Simulation summary

At the r2SCAN meta-GGA level, orthorhombic Ti<sub>2</sub>CaO<sub>5</sub> (Cmcm, orthorhombic) shows a mean Bader charge (Ca) of 1.62 e, a mean Bader charge (Ti) of 2.24 e and a mean Bader charge (O) of -1.22 e.

According to r2SCAN+rVV10, Tl2IF (Pnma) has a mean Bader charge (Tl) of 0.70 e, a mean Bader charge (I) of -0.59 e and a mean Bader charge (F) of -0.80 e.

At the r2SCAN+rVV10 level, orthorhombic Ba<sub>2</sub>NaO (Cmme, orthorhombic) shows a mean Bader charge (Na) of -0.63 e, a mean Bader charge (Ba) of 1.05 e and a mean Bader charge (O) of -1.47 e.

According to r2SCAN+rVV10, orthorhombic InMgLaSe<sub>3</sub> (Cmcm, orthorhombic) has a mean Bader charge (La) of 1.84 e, a mean Bader charge (Mg) of 1.63 e, a mean Bader charge (In) of 0.64 e and a mean Bader charge (Se) of -1.37 e.